| compound | space group | functional | remark | result |
|---|---|---|---|---|
| Cd₂₇Be₆Ga₂S₃₅ | P1 | r2SCANh | - | calculated E_gap with SO coupling 0.95 eV; density 4.52 g/cm³; decomposition energy (negative if stable) 52 meV per atom |
| Mg₃₁SiTe₂₄S₈ | Cmm2 | HSEsol | - | calculated E_gap with SO coupling 1.08 eV; density 3.54 g/cm³; decomposition energy (negative if stable) 73 meV per atom |
| YTa3O9 | Pmc21 | HSE | - | calculated E_gap with SO coupling 4.63 eV |
| Sn6Ge16IrSbO48 | P1 | r2SCANh | - | calculated E_gap with SO coupling 1.49 eV; density 5.23 g/cm³; decomposition energy (negative if stable) 91 meV per atom |
| Cs₈Na₄La₄H₈OF₁₄ | Pmm2 | r2SCAN0 | - | calculated E_gap with SO coupling 4.82 eV; density 4.10 g/cm³; decomposition energy (negative if stable) 92 meV per atom |
| Dy15Mg2I16Cl31 | P1 | HSE | 4f levels left out | calculated E_gap with SO coupling 2.61 eV |
| AgBi₂₃Al₈O₄₈ | Pm | r2SCANh | - | calculated E_gap with SO coupling 1.55 eV; density 8.12 g/cm³ |
| Sn₃Ge(HPO₃)₄ | P1 | HSE | - | calculated E_gap with SO coupling 4.40 eV |
| Ag₃₁CuS₁₆ | Amm2 | HSEsol | - | calculated E_gap with SO coupling 1.93 eV; density 6.69 g/cm³ |
| Ag₄Mg₃TeO₈ | R-3m | HSE | - | calculated E_gap with SO coupling 1.68 eV |
| Ag5InGa24Se40 | P1 | HSE | - | calculated E_gap with SO coupling 1.64 eV |
| Sr3PbSc2As2O12 | Pn-3m | HSE | - | calculated E_gap with SO coupling 5.13 eV |
| Bi₁₂PdTa₃O₂₇F | P1 | HSE | - | calculated E_gap with SO coupling 1.84 eV; density 9.05 g/cm³; decomposition energy (negative if stable) 49 meV per atom |
| Tl₆W₂TeO₁₈ | P2₁ | HSE | - | calculated E_gap with SO coupling 1.83 eV |
| Y4Bi4AuInSn6O28 | P1 | r2SCANh | - | calculated E_gap with SO coupling 2.54 eV; density 7.62 g/cm³; decomposition energy (negative if stable) 26 meV per atom |
| Li₆Cd₂ZnSi₃Se₁₂ | Pmn2₁ | HSE | - | calculated E_gap with SO coupling 2.95 eV |